First-principles data

formula	space group	method	result
Bi6Ti3WO18	P1	r2SCAN	nearest neighbours (Ti–O) 1.76 Å; nearest neighbours (W–O) 1.82 Å; nearest neighbours (Bi–O) 2.18 Å
intermetallic Y2MgCu3	P-3m1, No. 164	r2SCAN	nearest neighbours (Mg–Cu) 2.76 Å; nearest neighbours (Y–Cu) 2.86 Å
Ca2Rh3AuSn4	P-4m2	r2SCAN	nearest neighbours (Rh–Sn) 2.57 Å; nearest neighbours (Au–Sn) 2.68 Å; nearest neighbours (Ca–Sn) 3.43 Å
Cs2Mg(SCN)4·2H2O	C2/c, No. 15	r2SCAN+rVV10	nearest neighbours (O–H) 0.97 Å; nearest neighbours (C–N) 1.18 Å; nearest neighbours (C–S) 1.62 Å; nearest neighbours (Mg–N) 2.11 Å; nearest neighbours (Cs–O) 3.31 Å